DFT results

crystal & space group & system & functional & remark & result & measured \\
\hline
ScAuGa & P-62m, #189 & - & SevenNet-0 (machine-learned potential) & - & elastic constant C44 19.44 GPa; Poisson's ratio (Voigt–Reuss–Hill average) 0.425; longitudinal sound velocity vl (polycrystalline) 3.676 km s⁻¹; vt (polycrystal) 1.324 km s⁻¹; Debye temperature from elastic constants 168.7 K & - \\
SbO₂IF₈ & P2₁/c, #14 & - & LDA & - & min. optical phonon freq. at Γ (imag. as negative) 53.63 1/cm & - \\
Mg₂LaSbO₆ & R3, #146 & - & WC & doubtful: it includes the strain energy of another functional's geometry & formation energy per atom -2.47 eV per atom & - \\
BaVAsO₆ & P-31m, #162 & - & r2SCAN & - & average volume per atom 13.6 Å3/atom & - \\
GeSe & P6₃/mmc, #194 & - & LDA & - & formation energy per atom -0.17 eV per atom & GeSe (Pnma): formation enthalpy = -50.3 kJ/mol (298.15 K) \\
MgCd2Zn2O5 & I-4m2 & - & r2SCAN & - & unit-cell edge length a 3.344 Å; c-axis lattice parameter 24.19 Å; ρ 5.644 g/cm³; average nearest-neighbour interatomic distance 2.025 Å; smallest first-neighbour distance of cadmium 2.196 Å; maximum distance from Cd to its first-shell neighbors 2.198 Å & - \\
Au₆InSb & Pmm2, #25 & [100] axis strained uniaxially by +3% & PBEsol & doubtful: the k-mesh, or the interpolation on it, may be too coarse & electronic DOS in a window of about ±0.2 eV centered on the Fermi energy 0.298 states/eV per atom & - \\
Ta₃Hf₄ & I4/mmm, #139 & - & PBEsol & without LO-TO splitting & top zone-centre optical mode 151 1/cm & - \\